{"compound": "clean Cu(111)", "system": "RuO4 adsorbed on a full inhibitor layer of methanesulfonic acid (bound by MeSO3H → CH3SO3* + ½ H2; 5.4 per nm²), A = 1.48 nm², P = 10 Pa", "method": "transition-state theory on r2SCAN+rVV10", "remark": "not checked against measurements; the adsorbed precursor has a lower state, perhaps behind a barrier; the adsorbed precursor is ionized, so this holds only at about one per cell; the inhibitors move aside, over an unknown barrier; the reference layer relaxed to a lower form; with estimated vibrations", "log10 of the fractional coverage of physisorbed or chemisorbed intact molecules in equilibrium with the gas at 250 °C, not counting reactions": -4.9}
{"compound": "clean C54-TiSi₂(001)", "system": "butylphosphonic acid adsorbed, A = 1.57 nm², P = 10 Pa", "method": "transition-state theory on r2SCAN+rVV10", "remark": "not checked against measurements; the slab has a lower form", "log10 of the fractional coverage of physisorbed or chemisorbed intact molecules in equilibrium with the gas at 250 °C, not counting reactions": 0.0}
{"compound": "a free-standing (110) film of 8 cation layers cut from cubic (Fm-3m) ZrO2", "system": "with 3 H2O taken up on each face per 36 Å² cell", "method": "r2SCAN+rVV10", "remark": "not checked against measurements; the film left that phase as it relaxed, and what it became depends on the search; some molecules are loosely bound and turn easily; sensitive to the arrangement of H; the k-mesh can miss a band edge", "E_vac − E_VBM averaged over both surfaces [eV]": 7.29, "electron affinity averaged over both surfaces [eV]": 2.49, "calculated band-gap energy (counting any surface states) [eV]": 4.8}
{"compound": "slab model of the orthorhombic Pca21 HfO₂ (111) surface (free-standing, 5 cation layers)", "system": "polar c axis, 2 NH substituting for O per face in a 45 Å² surface cell", "method": "r2SCAN+rVV10", "remark": "the same calculation in HSE06 missed its lab check; sensitive to the arrangement of H; the k-mesh can miss a band edge", "ionisation potential from the bulk valence band maximum at the positively polarised face [eV]": 5.32, "ionisation energy I from bulk Ev at the surface with negative bound charge [eV]": 6.81}
{"compound": "gas-phase dissociative electron attachment e⁻ + ZnH(NMe2) → ZnH + NMe2⁻", "method": "r2SCAN-D4//ωB97X-D3(BJ)", "remark": "not checked against measurements", "thermochemical threshold at 0 K [eV]": 2.34}
{"compound": "Mn-decorated Σ9 (221)[1-10] symmetric tilt grain boundary in fcc Ir", "system": "occupying Ir lattice sites, 2.25 solutes per nm²", "method": "PBEsol + Landauer transport", "remark": "the same calculation in r2SCAN missed its lab check on pure metals' clean boundaries; what a magnetic solute adds depends strongly on the functional; may not be converged", "spin-resolved specific resistance (spin up) [fΩ m²]": 1.28, "spin-down channel area-specific resistance [fΩ m²]": 1.52}
{"compound": "low-density a-InGaZnO₄ model with ρ = 5.53 g·cm⁻³", "system": "O atom (bonded to 1 In, 1 Ga and 1 Zn; 2.84 Å from the defect) at an O vacancy (charge 0; the missing O was bonded to 3 In and 1 Ga; nearest metals In at 1.5 Å, Ga at 1.8 Å, In at 2.6 Å, In at 2.7 Å and Ga at 3.2 Å)", "method": "HSE06 on r2SCAN geometries", "remark": "such values missed their lab check; a learned potential made the glass; includes a lasting rearrangement of the glass", "¹⁷O quadrupolar coupling constant C_Q [MHz]": 5.13}
{"compound": "Hf(OiPr)4 adsorbed on bare Co(0001)", "system": "adsorbed without dissociation, 0.68/nm²", "method": "vdW-DF2", "d_min(Hf_ads-Co_surf) [Å]": 3.06}
{"compound": "native cobalt oxide, modelled as wurtzite CoO(0001) with 5.7 bridging OH/nm²", "system": "reaction O-H* + Ru(EtCp)2 → O-Ru(EtCp)* + EtCpH (Ru(EtCp)2 = bis(ethylcyclopentadienyl)ruthenium) at a full inhibitor layer of acetic acid (bound by AcOH + OH* → C2H3O2* + H2O; 5.7 per nm²), less one molecule per cell,, 1.40 nm² supercell", "method": "r2SCAN+rVV10", "remark": "not checked against measurements", "adsorbed-product state energy with respect to the isolated reactants [eV]": 1.06, "overall energy change of reaction from isolated reactants to isolated products [eV]": 1.84}
{"compound": "4-layer stack of InSe in AbbA BaaB AbbA BaaB stacking", "system": "sites labeled bottom to top, uppercase for anions and lowercase for cations", "method": "r2SCAN+rVV10", "interlayer distance between the facing atomic planes of layers 1 and 2 from the bottom [Å]": 3.162, "interlayer distance between the facing atomic planes of layers 2 and 3 from the bottom [Å]": 3.159, "interlayer distance between the facing atomic planes of layers 3 and 4 from the bottom [Å]": 3.162}
{"compound": "Rh", "space_group": "Fm-3m, no. 225", "system": "interstitial S at the 1/2⟨110⟩ 60° dislocation, b = 1/2⟨110⟩, line direction ⟨110⟩, slip plane (111), defect spacing of 8.0 Å along the line", "method": "DFT (PBEsol)", "remark": "the same calculation in r2SCAN missed its lab check in other metals", "binding energy to the dislocation (positive = attractive) [eV]": 2.09}
{"compound": "amorphous GaZnO_x (Ga/Zn = 5/1)", "system": "O atom (bonded to 3 Ga; 3.48 Å from the defect) at an O vacancy holding two H (charge +2; as one H on metal and a hydroxyl; the missing O was bonded to 3 Ga; nearest metals Ga at 1.8 Å, Ga at 1.9 Å, Ga at 2.2 Å, Ga at 3.4 Å and Ga at 3.7 Å)", "method": "LAK on r2SCAN geometries", "remark": "such values missed their lab check; a learned potential made the glass", "¹⁷O quadrupolar coupling constant C_Q [MHz]": 3.33}